Ga₂Ca₈Si(110) surface (C2/m), 9.9 Å thick film / PBEsol / workfunction: 2.87 eV
BiNbZr₃, thin (001)-oriented layer, approximately 11 Å thick, indexed in the ordered unit cell, with Sb on the outermost Bi sites / rMS-RPBEl / workfunction: 4.06 eV
NbTaN(010) surface (P2₁/m), 9.3 Å thick film / LDA / workfunction: 3.94 eV
In₂Mg(101̄0) surface (P6̄2m), 4.8 Å thick film / SG4 / workfunction: 3.69 eV
Cu₂Y₃Mg₄, thin (001)-oriented layer, approximately 8 Å thick, indexed in the ordered unit cell, with Sc on the outermost Y sites / WC / workfunction: 2.53 eV
AlCu₂(001) surface (Cmcm), 8.5 Å thick film / r²SCAN / workfunction: 4.77 eV
AuPt₂, thin (0001)-oriented layer, slab thickness ca. 14 Å, Miller indices {111} referred to the underlying cubic lattice / PBEsol / workfunction: 5.97 eV
ZrPtCuAl (F-43m), (110) surface, 8.9 Å film / MGGAC / workfunction: 4.09 eV
Au₂Yb(110) surface (I4/mmm), 7.8 Å thick film / SG4 / workfunction: 3.47 eV
AlAu₂(100) surface (Pnma), 10.2 Å thick film / PBEsol / workfunction: 4.70 eV
SnTaZrSe₆ (Cm), 2D sheet, 1 monolayer / vdW-DF-C09 (remark: doubtful) / workfunction: 5.49 eV
InSnBi, (100) film, about 9 Å thick / HSE06 / workfunction: 3.97 eV
Ni₂Sr₂As₂N(010) surface (C2/m), 5.9 Å thick film / PBEsol / workfunction: 3.74 eV
BiInTi₄N₂(112̄0) surface (P6̄m2), 8.0 Å thick film / r2SCAN+SOC / workfunction: 3.69 eV
Li2NbVSe4 (P-6m2), (11-20) surface, 5.1 Å film / PBEsol / workfunction: 4.63 eV
Mg₃Si₂(100) surface (P4₃2₁2), 5.2 Å thick film / MS-PBEl / workfunction: 3.70 eV
Zn₆Ag₃Au₂(100) surface (C2/m), 18.7 Å thick film / r²SCAN / workfunction: 4.37 eV
BiCuCa, thin (110)-oriented layer, slab thickness of about 9 Å / PBEsol+D3(BJ) / workfunction: 3.22 eV
La₅Mg₄Ca(110) surface (P4/mmm), 8.3 Å thick film / HISS / workfunction: 3.13 eV
VTi₃C₃(001) surface (Cmcm), 10.8 Å thick film / HSE06 / workfunction: 3.90 eV
AlGa₂Pt₂(112̄0) surface (P3̄m1), 12.7 Å thick film / HSE12 / workfunction: 4.85 eV
Sn₃In(0001) surface (P6₃/mmc), 10.9 Å thick film / HSE06 / workfunction: 4.09 eV
CuAuYSi₂, thin (100)-oriented layer, approximately 10 Å thick, with Ag on the outermost Au sites / PBEsol / workfunction: 4.24 eV
Ir₅Ti(100) surface (Cmmm), 7.6 Å thick film / PBEsol / workfunction: 5.08 eV